Calculated properties

Crystal	Space group	Method	Resistivity × MFP, worst axis [×10⁻¹⁶ Ω m²]	Current spin polarization [%]
Co4Pt	I4/m, No. 87	r²SCAN	8.13	51